crystal & case & functional & remark & result \\
\hline
reaction ZrBr4* + Si* → ZrBr3* + SiBr* on Si-terminated ZrSi2(021) (axes c < a < b) & - & harmonic transition-state theory on RPBE//rev-vdW-DF2 & the saddle has no imaginary mode on a rigid slab & log10 of the site-normalized forward rate constant in s⁻¹ at unit coverages, 200 °C 7.6; log10 of the site-normalized forward rate constant in s⁻¹ at unit coverages, 300 °C 8.4; log10 of the site-normalized forward rate constant in s⁻¹ at unit coverages, 400 °C 9.1; log10 of the reverse rate constant in s⁻¹ at 300 °C, per site at unit coverages 3.6 \\
a shorted capacitor of wurtzite AlN (0001) between Pt(111) electrodes & 8 cation planes thick, fcc Pt strained to fit the film, abrupt single-domain model, with 1 N removed and 1 O added for each outermost cation at its top interface, polarized away from the top interface & r2SCAN+rVV10 & not checked against measurements; an electrode reconstructed & out-of-plane zero-field polarization of the structure at the film center, relative to the layered hexagonal phase 136.9 μC/cm2; electric displacement field at the center of the film 138.6 μC/cm2; out-of-plane strain at the film center relative to bulk with the same in-plane lattice parameters 0.0 % \\
homogeneous gas reaction in which RhCl(CO) oxidatively adds SiHCl3 to afford RhH(SiCl3)Cl(CO) & - & ωB97M-V//ωB97X-D3(BJ) & this method missed its lab check on transition metals' reaction enthalpies & H(products) − H(reactants) at 298 K -162.9 kJ/mol; ΔrG(100 °C, 1 bar) -102.6 kJ/mol; ΔrG(200 °C, 1 bar) -86.0 kJ/mol; ΔrG(300 °C, 1 bar) -69.5 kJ/mol; ΔrG(400 °C, 1 bar) -53.0 kJ/mol \\
amorphous In-Ga-Zn-O (In:Ga:Zn = 2:1:1) & In atom (bonded to 6 O; 2.96 Å from the defect) at an O vacancy holding one H (charge -1; as H on metal; the missing O was bonded to 1 In, 1 Ga and 1 Zn; nearest metals Zn at 1.5 Å, Ga at 1.8 Å, In at 2.0 Å, Ga at 2.7 Å and Zn at 3.5 Å) & HSE06 on r2SCAN geometries & such values missed their lab check, which had only other elements; a learned potential made the glass; the structure isn't a minimum in HSE06; it may ionize in a larger cell; metals trap two of the electrons, and in HSE06 such forms are almost never as stable as charge +1 & ¹¹⁵In quadrupole coupling C_Q (eQV_zz/h) 141 MHz \\